formula	space group	functional	remark	result
W2STeSe2	Cm	DFT-r2SCAN	doubtful: it includes the strain energy of another functional's geometry	energy of mixing ΔE_mix (reference states: W2STe3 and W2SSe3, both in space group P3m1) 7.188 meV atom⁻¹
Be4S3O	P-43m	DFT (LDA)	-	calculated E_gap 3.06 eV